NbScSe$_2$Te$_2$ (space group P-6m2), in the YNbSe$_2$Te$_2$ lattice by vdW-DF-cx → N(E) within ~0.2 eV of E$_F$ 0.975 states/eV per atom
InGaPSb (space group P3m1) by GGA-PBE → N(E) within ~0.2 eV of E$_F$ 0.168 states/eV per atom, average band velocity magnitude at E$_F$ 3.424 10⁵ m/s
gold indium chloride AuInCl$_4$ (space group C2/m) by PBE+D3(BJ) → electron effective mass m* 0.44 m0
hafnium sulfide Hf$_2$S (space group P6$_3$/mmc), (11-20) biaxial strain, ε = +0.5% by AM05 → N(E) within ~0.2 eV of E$_F$ 0.462 states/eV per atom
Ga2AlP3 (space group Cc) by GGA-PBE → theoretical E$_g$ (direct) 1.991 eV
NiLi$_2$OF$_2$ (space group P4/nmm) by PBE+U → highest spin moment of any atom 1.750 μB
intermetallic Li$_2$Sr (space group Fd-3m), in the Li$_2$Ca lattice by r2SCAN meta-GGA → theoretical band-gap energy 0.00 eV
Sc3In2N5 (space group R-3m), +1.2% biaxial strain in the (0001) plane by GGA-PBEsol → volume 12.0 A^3/atom
Ni$_2$CoPtGe$_2$Si$_2$ (space group Pm), (010) biaxial strain, ε = -1.5% by GGA-PBE → theoretical band-gap energy 0.00 eV
gamma-CuI (space group F-43m) by PBE+U → harmonic mean of the directional hole effective masses 0.431 m0 [measured: hole mass = 1.4 m_e (γ)]
YCoGa5 (space group P4/mmm) by r2SCAN meta-GGA (remark: doubtful: it includes the strain energy of another functional's geometry) → E$_{form}$ -0.46 eV atom⁻¹
ordered As$_2$S$_{0.5}$Se$_{2.5}$, ultrathin sheet by r2SCAN meta-GGA → conduction band minimum below the vacuum level 4.44 eV
TaN (space group P63/mmc), -1.5% biaxial strain in the (0001) plane by GGA-PBEsol (remark: without LO-TO splitting) → highest phonon wavenumber at q = 0 (without LO–TO splitting) 592 cm^-1
yttrium iron oxide YFeO$_3$ (space group P6$_3$/mmc), (0001) biaxial strain, ε = +3% by DFT-LDA (remark: not the ground state) → N(E) within ~0.2 eV of E$_F$ 0.728 states/eV per atom, spin polarization ratio near the Fermi energy -65.95 %, highest spin moment of any atom 2.872 μB
gold scandium selenide AuScSe$_2$ (space group P3m1) by GGA-PBEsol → E$_{form}$ -0.90 eV atom⁻¹
SnSi5 (space group Imm2), at 1.5 GPa by BLYP (remark: without LO-TO splitting) → highest phonon wavenumber at q = 0 (without LO–TO splitting) 478 cm^-1
B2 IrAl (space group Pm-3m) by GGA-PBEsol → average band velocity magnitude at E$_F$ 4.602 10⁵ m/s
scandium gallium aluminum nitride Sc$_4$Ga$_3$AlN$_8$ (space group Pm) by DFT-LDA (remark: doubtful: it includes the strain energy of another functional's geometry) → E$_{form}$ -1.48 eV atom⁻¹
magnesium hafnium oxide MgHfO$_3$ (space group P4mm) by MACE-MPA-0+D3(BJ) (machine-learned potential) → wavenumber of the lowest-lying optical phonon at the Brillouin zone centre (negative if imaginary) 122.5 cm^-1
In2GaAlSb4 (space group P3m1) by GGA-PBEsol → G$_{VRH}$ 23.10 GPa, aggregate Young's modulus Y (VRH) 59.23 GPa, C$_{11}$ 77.76 GPa, C$_{12}$ 31.85 GPa, C$_{13}$ 23.30 GPa, C$_{33}$ 95.49 GPa
SbNbO$_4$ (space group P2$_1$/c), relaxed from P-1 by r2SCAN meta-GGA → static ε$_r$ 29.5
Ga4PAs2Sb (space group Pm), -3.6% biaxial strain in the (001) plane by GGA-PBE → volume 23.2 A^3/atom
La4O4SSe (space group P2/m), +3.6% biaxial strain in the (001) plane, other dimensions held by SevenNet-0 (machine-learned potential) → strain energy 30.34 meV atom⁻¹, mean biaxial stress (tension positive) 6.043 GPa
ordered In$_{0.25}$Al$_{0.75}$As (space group P-43m), +1.5% uniaxial strain parallel to [001] by B3LYP → theoretical E$_g$ (direct) 2.333 eV
Ba2SnPbO6 (space group P4/mmm), -3% biaxial strain in the (100) plane, other dimensions held by GGA-PBEsol (remark: doubtful) → N(E) within ~0.2 eV of E$_F$ 0.011 states/eV per atom
platinum silicide PtSi (space group P4/nmm) by WC+SOC → N(E) within ~0.2 eV of E$_F$ 0.135 states/eV per atom
w-InN by GGA-PBEsol → a-axis length 3.541 Å, cell parameter along the c axis 5.722 Å, density 6.886 g/cm3, avg. NN distance r$_{NN}$ 2.159 Å [measured: a = 3.545, c = 5.703 Å (wurtzite), density = 6.81 g/cm³ (298 K)]
Ba2ZrTiO6 (space group Pmm2), +1% biaxial strain in the (001) plane by rigid-ion Morse (force field) (remark: doubtful) → volume 14.0 A^3/atom
AlB$_3$N$_3$As (space group Pmm2), in the AlB$_3$N$_3$P lattice by r2SCAN+D3(BJ) → avg. NN distance r$_{NN}$ 1.535 Å, mean distance between the arsenic site and the 3 closest atoms 1.828 Å
BiLi$_2$SbO$_4$ (space group Pmma) by r2SCAN meta-GGA → E$_{form}$ -1.57 eV atom⁻¹
AsMn$_2$SbO$_6$ (space group R3m), (0001) biaxial strain, ε = -1.5% by GGA-PBEsol → theoretical band-gap energy 0.00 eV
palladium selenide PdSe (space group P6$_3$/mmc), -1% uniaxial strain parallel to [0001] by r2SCAN meta-GGA → strain averaged over the two transverse directions 0.383 %